| formula | case | theory | remark | result |
|---|---|---|---|---|
| low-density a-InGaZnO4 (ρ = 5.53 g/cm³) | O atom (bonded to 1 In and 2 Ga at 1.86 to 2.06 Å), defect-free, quenched sample 3 | r²SCAN | such values missed their lab check; a learned potential made the glass | NQCC C_Q for ¹⁷O 4.32 MHz; ηQ 0.34 |
| non-crystalline In–Ga–Zn oxide with [In]:[Ga]:[Zn] = 2:1:2 | O atom (bonded to 2 In, 1 Ga and 1 Zn; 3.92 Å from the defect) at an O vacancy (charge 0; the missing O was bonded to 3 In and 1 Ga; nearest metals Ga at 1.8 Å, In at 2.0 Å, In at 2.4 Å, In at 2.5 Å and Ga at 3.5 Å) | LAK on r2SCAN geometries | such values missed their lab check; a learned potential made the glass; the sign means little, as η is near 1 | NQCC C_Q for ¹⁷O 0.97 MHz |
| amorphous indium gallium oxide with an atomic In:Ga ratio of 1:1 | O atom (bonded to 1 In and 2 Ga; 2.47 Å from the defect) at interstitial H (charge +1; as a hydroxyl; nearest metals Ga at 2.4 Å, In at 2.6 Å, Ga at 2.9 Å, In at 3.0 Å and In at 3.2 Å) | LAK on r2SCAN geometries | such values missed their lab check; a learned potential made the glass | NQCC C_Q for ¹⁷O 4.21 MHz |
| non-crystalline In–Ga–Zn oxide with [In]:[Ga]:[Zn] = 3:1:2 | O atom (bonded to 2 In and 1 Zn; to 3 In without the defect; 3.84 Å from the defect) at interstitial H (charge +1; as a hydroxyl; nearest metals Zn at 2.3 Å, Zn at 2.4 Å, In at 2.6 Å, In at 2.6 Å and In at 2.8 Å) | r²SCAN | such values missed their lab check; a learned potential made the glass | NQCC C_Q for ¹⁷O 4.42 MHz; ηQ 0.75 |